First-principles data

N3 O1 Ti8 in No. 12, partner: Cu(111), face: (2 0 -1); r²SCAN+rVV10; r2SCAN+rVV10 work of adhesion W_ad with Cu(111) 4.41 J/m²; adhesion-to-cohesion ratio for contact with copper (111) at the r²SCAN-rVV10 level 1.18; r2SCAN+rVV10 interfacial energy with Cu(111) 0.40 J/m²
Hf3 Ni1 Si3 in No. 12; r²SCAN+rVV10; r2SCAN+rVV10 work of adhesion W_ad with Cu(111) 2.98 J/m²; r2SCAN+rVV10 interfacial energy with Cu(111) 0.99 J/m²; adhesion-to-cohesion ratio for contact with copper (111) at the r²SCAN-rVV10 level 0.80